First-principles data

1. AgPbSeF in P4/nmm, biaxially strained by -1.5% in the (001) plane, cell otherwise fixed: PBEsol static permittivity 46.5
2. CsKRb<sub>2</sub>Li<sub>4</sub>Te<sub>4</sub> in I4mm, +0.75% (001) biaxial strain: r2SCAN static permittivity 8.4
3. MgCu2SiS4 in I-42m, +0.75% biaxial strain in the (001) plane: PBEsol static permittivity 9.2
4. SnZn<sub>3</sub>Se<sub>2</sub>Te<sub>2</sub> in Amm2: PBEsol (remark: doubtful) static permittivity 18.8